First-principles data

DD-PBE0 on HSE06 geometries run on monoclinic HfO2 (P21/c), Ca on Hf's site next to Ta on Hf's site, charge -2, spin 1/2, about C1 symmetry, nucleus: Hf with 7 O at 2.05 to 2.24 Å, 3.41 Å from the atom with the most spin (remark: hardly checked against measurements for such a metal; the isotropic part lacks core polarization) finished: ¹⁷⁷Hf Fermi contact hyperfine interaction = 19.0 MHz, dipolar ¹⁷⁷Hf hyperfine coupling constant T (A∥ = a_iso + 2T) = -0.32 MHz
PBEsol on HSE06 geometries run on HfZrO4 (#7), F_O-C_O associate, polar orthorhombic phase, Hf and Zr in alternate (001) planes, charge -2, spin 1/2, on the O site with 1 Hf and 2 Zr at a mean 2.11 Å and the O site with 2 Hf and 2 Zr at a mean 2.19 Å, about C1 symmetry, nucleus: Hf with 7 O at 2.05 to 2.26 Å, 3.23 Å from the atom with the most spin (remark: hardly checked against measurements for such a metal; the isotropic part lacks core polarization) finished: ¹⁷⁷Hf Fermi contact hyperfine interaction = -4.17 MHz, dipolar ¹⁷⁷Hf hyperfine coupling constant T (A∥ = a_iso + 2T) = 3.23 MHz